First-principles data

When a substitutional nitrogen impurity at the oxygen site complexed with a hydrogen interstitial defect (N_O–H_i) in alpha-quartz GeO2 (charge +1, spin 1/2, about C1 symmetry, nucleus: H with 1 N at 1.04 Å, part of the defect, 1.04 Å from the atom with the most spin) is calculated with HSE06, the ¹H principal hyperfine coupling constant (smallest in magnitude) is -0.75 MHz, the intermediate-magnitude principal value of the ¹H hyperfine tensor is -68.8 MHz and the ¹H HFC A_zz (principal value of largest magnitude) is -109 MHz.